Computed values

Q: What does r²SCAN give for monoclinic BaCuGaF<sub>6</sub> [C2]?
A: The mean Bader charge (Ba) is 1.77 e, the mean Bader charge (Cu) is 0.80 e, the mean Bader charge (Ga) is 2.19 e and the mean Bader charge (F) is -0.79 e.

Q: What does r²SCAN give for BaIr2GaB [I4mm]?
A: The states at the Fermi level is 0.13 per eV per atom.

Q: What does r²SCAN give for LaPdPt4 [F-43m]?
A: The absorption of a small sphere in water (400 to 700 nm) is 15 μm²/μm³ and the absorption of a small sphere in water (700 to 1350 nm) is 4.5 μm²/μm³.

Q: What does r2SCAN + SOC give for tetragonal Ca<sub>8</sub>Sb<sub>4</sub>H<sub>2</sub>O [I4/mmm]?
A: The valence spin splitting is 0.00 meV, the valence spin splitting coefficient α is 0.00 eV Å, the conduction spin splitting is 0.00 meV and the conduction spin splitting coefficient α is 0.00 eV Å.